Calculated properties

Task: estimate the r2SCAN+rVV10 result for potassium calcium yttrium telluride (KCa2YTe4) (Cmmm, no. 65).
Answer: E_form -1.78 eV atom⁻¹

Q: What does DFT (r2SCAN) give for zinc nickel oxide (ZnNi4O6) (Cmcm, no. 63)?
A: The E_form is -1.16 eV atom⁻¹.

Q: What does DFT (r2SCAN) give for Li5Ag4AuSc6In4O20 (C2/m, no. 12)?
A: The E_form is -2.31 eV atom⁻¹.

Q: What does DFT (r2SCAN) give for gadolinium indium gallium fluoride (GdIn3Ga8F36) (P3, no. 143)?
A: The E_form is -2.97 eV atom⁻¹.

Q: What does revTPSS give for tungsten molybdenum gallium boride (WMoGa2B2) (Pmmn, no. 59)?
A: The E_form is -0.33 eV atom⁻¹.

Task: estimate the r2SCAN+rVV10 result for scheelite-type CaZnF4.
Answer: E_form -3.44 eV atom⁻¹

Task: estimate the DFT (r2SCAN) result for ruthenium aluminum silicide (Ru5Al7Si) (I4mm, no. 107).
Answer: E_form -0.73 eV atom⁻¹

Task: estimate the r2SCAN+rVV10 result for Be5Sb2Te4 (I-4m2).
Answer: E_form -0.32 eV atom⁻¹

Task: estimate the DFT (r2SCAN) result for the Ho-Pt compound HoPt8 (I4/mmm, no. 139).
Answer: E_form -0.48 eV atom⁻¹

Q: What does r2SCAN+rVV10 give for the Sc-Ta-Os-Sn compound Sc3Ta3Os8Sn2 (Pm-3m, no. 221)?
A: The E_form is -0.41 eV atom⁻¹.

Q: What does r2SCAN+rVV10 give for Na4Li3Ba8AgTe8F8 (P-42m)?
A: The E_form is -2.52 eV atom⁻¹.

Task: estimate the DFT (r2SCAN) result for La12BiMg3Al5Se27 (P1, no. 1).
Answer: E_form -1.87 eV atom⁻¹

Task: estimate the DFT (r2SCAN) result for barium germanide (BaGe) (Cmcm, no. 63).
Answer: E_form -0.72 eV atom⁻¹

Q: What does DFT (PBEsol) give for La5CuSb3 (P63/mcm)?
A: The E_form is -0.91 eV atom⁻¹.

Q: What does DFT (r2SCAN) give for Sc5Pt2Cu3Sn3Sb2 (C2)?
A: The E_form is -0.88 eV atom⁻¹.

Q: What does DFT (r2SCAN) give for lithium titanium nitride (Li2Ti4N5) (C2/m, no. 12)?
A: The E_form is -1.51 eV atom⁻¹.